the gas-phase ligand exchange Hf(CH3O)4 + AlCl3 → Hf(CH3O)3Cl + Al(CH3O)Cl2 was studied in ωB97X-D3(BJ), where its length of the first reactant's hafnium–oxygen bond undergoing reaction equals 1.93 angstrom, its Mayer bond order (MBO) of the reactive Hf–O bond in the first reactant equals 0.98, its Hirshfeld partial charge on the Hf atom of the first reactant equals 0.88 e, its reacting Al-Cl bond distance in reactant 2 equals 2.07 angstrom, its Mayer bond order (MBO) of the reactive Al–Cl bond in the second reactant equals 1.27 and its Hirshfeld charge on Al in the second reactant equals 0.54 e. B1 columbium carbide was studied in PBEsol + Boltzmann transport (remark: the same calculation in r2SCAN missed its lab check), where its resistivity due to electron-phonon scattering at 295 K equals 17.9 μΩ cm and its resistivity due to electron-phonon scattering at 373 K equals 23.8 μΩ cm. Within r²SCAN, a Zn atom (bonded to 4 O; 3.79 Å from the defect) at interstitial H (charge -1; as a hydroxyl; nearest metals Zn at 2.6 Å, Zn at 2.7 Å, Zn at 2.9 Å, Ga at 3.0 Å and In at 3.2 Å) in non-crystalline In–Ga–Zn oxide with [In]:[Ga]:[Zn] = 1:3:6 (remark: not checked against measurements; a learned potential made the glass; it may ionize in a larger cell; metals trap two of the electrons, and in HSE06 such forms are almost never as stable as charge +1; without the cell's charged background, about 0.2 eV higher per unit of positive charge; with the core hole its sign may differ) is found to have a Zn 1s binding energy shift in the initial-state approximation, relative to the Zn mean in the pristine film of -0.10 eV and an initial-state Zn 1s core-level shift (CLS) from the same atom's binding energy in the pristine structure of 0.11 eV. The removal of one surface atom as Rh(g) on Br-adsorbed Rh(111) (θ = 5.4 Br/nm², initially adsorbate-free surface) (0.75 nm² cell) was studied in rev-vdW-DF2//r2SCAN+rVV10 (remark: not checked against measurements; an upper bound; r2SCAN+rVV10's magnetism here may be an artefact), where its lowest-energy removal cost among the sites examined, any ligands taken off the surface equals 6.97 eV. Within r2SCAN+rVV10 on rev-vdW-DF2 geometries, an ordered monolayer of the amine C18H39N (R-NH2 → RNH2*, R = octadecyl) on clean Ni(111) (4.81 molecules per nm², 1 per cell) (remark: this kind of calculation missed its lab check; such changes were mostly too negative) is found to have a work function difference (coated minus uncoated) of -3.05 eV. A surface O atom (bonded to 2 Ta, and to Hf of the adsorbate; 1.9 Å below the adsorbate-free surface's top heavy atom) beside the adsorbed product of the step O-H* + O-Hf(NMe2)3* → (O)2Hf(NMe2)2* + HNMe2 (earlier: Hf(NMe2)4 binds at O-H and loses NMe2 as HNMe2) on amorphous Ta2O5 with 4.7 OH groups/nm² (coverage 0.79 per nm²) was studied in HSE06 ΔSCF on r2SCAN+rVV10 geometries (remark: its lab check passed, but had no case like this; one small patch, and a learned potential made the glass; the surface is metastable, as it has a lower form; the product may have lower forms), where its O 1s binding energy (referenced to the vacuum level of the adsorbate-free surface, calibrated to one measured line) equals 535.30 eV and its O 1s binding energy shift relative to the substrate peak equals -0.02 eV. Within BEEF-vdW on rev-vdW-DF2 geometries, an ordered monolayer of the sulfonic acid C8H18O3S (R-SO3H → RSO3* + ½ H2, R = octyl) on bare Ir(111) (4.49 molecules per nm², 2 per cell) (remark: not checked against measurements; a thicker slab probably binds a little more strongly) is found to have an energy change per molecule on reaction of the gas with the uncoated surface (negative if energy is released) of -0.99 eV. Within HSE, Zr substituting for Hf at the (011) twin boundary in monoclinic HfO2 (charge 0, one solute atom per 1.13 nm²) (remark: not checked against measurements; the cut leaves faces that lie above the crystal's plain ones) is found to have a change in Griffith work of interfacial separation per solute atom (Rice-Wang, negative if embrittling), solute at the energetically preferred site on either fracture surface of -0.11 eV. As on Ge's site in rutile GeO2 in P42/mnm (charge 0, spin 1/2, about D2h symmetry, nucleus: As with 6 O at 1.93 to 1.96 Å, part of the defect and with the most spin) was studied in HSE (remark: this charge is never the stable one; the isotropic part lacks core polarization; in a test radical the isotropic part was over 25% off the all-electron value), where its Fermi contact hyperfine constant of ⁷⁵As equals 8240 MHz and its ⁷⁵As anisotropic hyperfine constant b (A∥ = a + 2b) equals -3.47 MHz. An In atom (bonded to 5 O at 2.06 to 2.23 Å) in amorphous In-Ga-Zn oxide (In:Ga:Zn = 5:1:6) (defect-free, quenched sample 7) was studied in r2SCAN with semicore states (remark: such values missed their lab check, which had only other elements; a learned potential made the glass), where its C_Q (e²qQ/h) of ¹¹⁵In equals -173 MHz. An In atom (bonded to 6 O; 2.76 Å from the defect) at interstitial H (charge +1; as a hydroxyl; nearest metals Ga at 2.2 Å, Zn at 2.4 Å, Ga at 2.7 Å, In at 2.8 Å and In at 2.9 Å) in non-crystalline In–Ga–Zn oxide with [In]:[Ga]:[Zn] = 1:4:1 was studied in LAK on r2SCAN geometries (remark: such values missed their lab check, which had only other elements; a learned potential made the glass), where its C_Q (e²qQ/h) of ¹¹⁵In equals 125 MHz. Within rev-vdW-DF2, the band of the O-H stretch of hydrogen-bonded OH bonded to Si (one mode per cell) at the reacting site before the step O-MoCl4* + N2H4 → O-MoCl3(NHNH2)* + HCl (earlier: MoCl5 binds at O-H and loses Cl as HCl) on α-cristobalite SiO2(101) with 4.9 single silanols per nm² (1.6 nm² cell) is found to have an average length of the stretching bonds of 0.981 angstrom. Within r2SCAN+rVV10, polar orthorhombic (Pca21) HfO2 with Ti on 12.5% of the cation sites (clamped to the polar phase's (001) plane at -2% biaxial strain, in its own lowest orientation, one quasi-random Hf28Ti4O64 cell) is found to have an effective coordination number of titanium of 6.0, an average bond distance of Ti to its bonded neighbors of 2.014 angstrom, an effective coordination number of hafnium of 6.7, an average bond distance of Hf to its bonded neighbors of 2.125 angstrom, an effective coordination number of oxygen of 3.3 and an average bond distance of O to its bonded neighbors of 2.107 angstrom. Within harmonic transition-state theory on r2SCAN+rVV10//rev-vdW-DF2, the decomposition of Co(CH2CHCH2)(CO)3* to Co(CH2CHCH)(CO)3* + H* over Co/Si-terminated CoSi(100) in the presence of coadsorbed CH2CHCH2 (2.6 nm⁻²) (1.56 nm² cell) (remark: the same calculation in rev-vdW-DF2 missed its lab check on clean surfaces' barriers; the slab's lower magnetic state isn't used; may be too fast, as any rise to the separated fragments isn't counted) is found to have a 200 °C forward rate constant, log10(k/s⁻¹) of 7.5, a 300 °C forward rate constant, log10(k/s⁻¹) of 8.7 and a 400 °C forward rate constant, log10(k/s⁻¹) of 9.6. the reaction Mo(acac)3* → Mo(CH3C(O)CC(CH3)O)(acac)2* + H* on Mo(110) precovered with 4.6 CH3 per nm² (1.75 nm² cell, acac: acetylacetonate) was studied in r2SCAN+rVV10//rev-vdW-DF2 (remark: the same calculation in rev-vdW-DF2 missed its lab check on clean surfaces' barriers; any barrier to entering the layer is left out), where its energy of the activated complex relative to the reactant in the gas phase equals -2.91 eV. Within r²SCAN, Ti-for-Si substitution at the Si-terminated CoSi2(111)/N-terminated TaN(0001) (WC-type) CSL interface (most stable site, one solute atom per 0.86 nm², matched at 7:12 surface cells, rotated by 10.9°, TaN strained by -2.2% and -2.2%) (remark: an idealized interface, with no sites tried inside the TaN; a lower structure may exist; the clean interface may be only metastable) is found to have a shortest Ti–N interatomic distance involving the solute of 1.87 angstrom, a shortest Ti–Co interatomic distance involving the solute of 2.37 angstrom, a Q_Bader(Ti solute) of 1.72 e and an atomic volume of the Ti solute (Voronoi) of 10.6 Å³. 2H-WSe2 (P63/mmc) with Mo on 4.17% of the W sites (6.7×10²⁰ cm⁻³) (bulk layered crystal, periodic array of neutral dopants, at the undoped r2SCAN+rVV10 lattice, no spin-orbit coupling) was studied in TASK on r2SCAN+rVV10 geometries (remark: not checked against measurements), where its doped-to-undoped conduction band velocity ratio at the filling level for one electron per dopant, corrected for supercell band folding equals 0.96, its spectral weight retained by the unfolded CB at the energy that one electron per dopant would fill it to equals 94 %, its fraction of conduction-band weight on molybdenum at the level one electron per dopant would fill to equals 10 % and its wavefunction weight of the undoped conduction band on the replaced atom, at the nominal Fermi level for one electron per impurity atom equals 3.2 %. Within optB88-vdW//rev-vdW-DF2, the reaction Al(C2H5)3* → Al(C2H5)2* + C2H5* on Al/Sc-terminated Al3Sc(111) precovered with 5.2 I per nm² (1.16 nm² cell) (remark: the same calculation in rev-vdW-DF2 missed its lab check on clean surfaces' barriers; the saddle has no imaginary mode on a rigid slab; any barrier to entering the layer is left out) is found to have an energy of the activated complex relative to the reactant in the gas phase of -0.47 eV. Within r2SCAN with semicore states, an O atom (bonded to 2 In and 1 Zn at 1.85 to 2.08 Å) in amorphous InZnO_x (In/Zn = 1/1) (defect-free, quenched sample 5) (remark: such values missed their lab check; a learned potential made the glass) is found to have a ¹⁷O quadrupolar coupling constant C_Q of 3.46 MHz. near-interface N_O plus H in an a-Al2O3/a-InGa3Zn2O8 stack (0.2 Å into the amorphous InGa3Zn2O8 from interface 1) was studied in HISS (remark: one site in one model; a nearby site is lower; a lower state of another sort isn't counted; includes a wider rearrangement of the stack; an unsure charge correction; the passivant doesn't stay bonded at the defect; its depth differs with its charge; not checked against measurements), where its energy required to remove the H atom to a free atom, with the Fermi level at the VBM of amorphous InGa3Zn2O8 equals 6.85 eV. the reaction Ti(N(CH3)2)2Cl2* → Ti(CH3NCH2)(N(CH3)2)Cl2* + H* on Al-terminated γ-TiAl(110) precovered with 5.8 C2H5 per nm² (1.37 nm² cell) was studied in RPBE//rev-vdW-DF2 (remark: the surface itself rearranges; may include a further rebuilding of the surface; it binds differently on the clean surface), where its ETS(covered) − ETS(clean), both relative to the gas phase equals 1.96 eV. Within r2SCAN on HSE06 geometries, the F-N pair (F_{O}–N_{O}) in hafnium zirconate in Pc, monoclinic (polar orthorhombic phase, Hf and Zr in alternate (001) planes, charge +1, spin 1/2, on the O site with 1 Hf and 2 Zr at a mean 2.11 Å and the O site with 2 Hf and 1 Zr at a mean 2.11 Å, about C1 symmetry, nucleus: Hf with 1 N at 2.11 Å and 6 O at 2.12 to 2.23 Å, 2.11 Å from the atom with the most spin) (remark: this charge is never the stable one; the isotropic part lacks core polarization) is found to have an A_iso(¹⁷⁷Hf) of -28.6 MHz and an axial part (A∥ − A_iso)/2 of the ¹⁷⁷Hf hyperfine tensor of 0.62 MHz. the gas-phase ligand exchange CoCl2 + SiH2Cl2 → CoHCl + SiHCl3 was studied in PBE0-D3(BJ)//ωB97X-D3(BJ) (remark: not checked against measurements; the saddle lies below the separated products), where its quartet-path enthalpy barrier at 298 K measured from the separated reactants equals 39.2 kJ mol⁻¹. Within r²SCAN, low-density a-InGaZnO4 (5.24 g/cm³) with interstitial F (at a site where it rests at charge -1 as a fluoride ion, with F bonded to Zn at 2.05 Å, In at 2.19 Å, Fermi level at the conduction band minimum, against ½F2) (remark: a learned potential made the glass; not checked against measurements; one site in one model) is found to have an E_form, charge state -1 of -3.29 eV. A Ga atom (bonded to 5 O; 3.61 Å from the defect) at interstitial H (charge +1; as a hydroxyl; nearest metals Ga at 2.5 Å, In at 2.7 Å, In at 2.7 Å, Ga at 2.8 Å and In at 3.1 Å) in amorphous InGaO_x (In/Ga = 1/1) was studied in HSE06 on r2SCAN geometries (remark: such values missed their lab check; a learned potential made the glass; the sign means little, as η is near 1), where its C_Q(⁷¹Ga) equals 14.6 MHz. Within HSE06 ΔSCF on r2SCAN+rVV10 geometries, an O atom (bonded to H and C, and to Al of the surface) of intact adsorbed acetic acid on clean α-Al2O3(1-102) (coverage 0.82 per nm²) (remark: at best metastable, as a reacted form is lower) is found to have an O 1s binding energy (referenced to the vacuum level of the adsorbate-free surface, calibrated to one measured line) of 538.56 eV and an O 1s binding energy shift relative to the substrate peak of 2.66 eV. Y migration by the interstitial mechanism in Ta4N5 in I4/m was studied in r²SCAN (remark: not checked against measurements; a lower path may be missing), where its Em along [001] equals 4.74 eV, its Em (3D), upper bound equals 4.90 eV and its dissolution energy of Y at the rate-limiting saddle point (reference: bulk yttrium) equals 4.83 eV. Within HISS + one-dimensional multiphonon theory with HSE06 coupling, a Pb atom occupying a Ga lattice site in beta-gallium sesquioxide in C2/m, monoclinic (on the Ga site with 6 O neighbours at a mean 2.00 Å, net spin 1 μB at charge 0 and 0 μB at charge -1) (remark: one charge is never the lowest (negative U); such values missed their lab check badly, and real capture can be far faster) is found to have a direct MPE electron capture cross section at 300 K (initial charge 0) of 1.5e-13 cm². A Sn atom occupying a Se lattice site in MgZnSe2 in P-4m2, tetragonal (an ordered alloy) was studied in G0W0 from r2SCAN + r2SCAN+rVV10 relaxation energies (remark: an unsure finite-size correction; the host's gap may be too narrow; not converged with the cell's size; not checked against measurements), where its charge-state transition level (3+/+) referenced to the VBM equals 1.16 eV. Within GGA-PBEsol, Ag-doped polar orthorhombic Hf0.5Zr0.5O2 (Pca2₁) with Ag on 6.25% of cation sites and charge-compensating vacancies on 4.69% of O sites (stress-free, one quasi-random Hf15Zr15Ag2O61 cell, single domain, axis 1 the long one and 3 along the polarization as counted from fluorite) (remark: not checked against measurements; functionals disagree widely) is found to have a d33 of -0.9 pm/V and a piezoelectric strain coefficient d33,f of a laterally clamped film, along c of -1.50 pm/V. Within r2SCAN-D4/SMD//B3LYP-D4, the Si(OSiH3)(OH)F-OSiH3 + OH⁻ + N(CH3)4⁺ reaction (aqueous, Si-O cleavage, SiO2 cluster model) (3 further explicit waters, etchant at 1 mol/L, its parts already together, associative path) (remark: this method missed its lab check) is found to have a ΔGRC relative to isolated reactants (T = 25 °C) of -36.2 kJ mol⁻¹, a ΔG‡(TS1) relative to separated reactants (Si–O formation + 2 H transfers, 25 °C) of 19.2 kJ mol⁻¹, a G(adduct intermediate) − G(separated reactants) at 25 °C of -25.7 kJ mol⁻¹, a ΔG of TS2 vs. separated reactants (Si–O cleavage, 25 °C) of 0.7 kJ mol⁻¹ and a ΔG(separated reactants → product complex) at 25 °C of -34.8 kJ mol⁻¹. Within RPBE//rev-vdW-DF2, Ni(iPr-dad)2 adsorbed on Al/Ni-terminated NiAl(110) precovered with 21.9 Ni per nm² (1.64 nm² cell, iPr-dad: 1,4-diisopropyl-1,4-diazabutadiene) (remark: the same calculation in rev-vdW-DF2 missed its lab check on clean surfaces; it binds differently on the clean surface) is found to have an adsorption energy difference from the bare surface (positive if weaker) of 0.33 eV.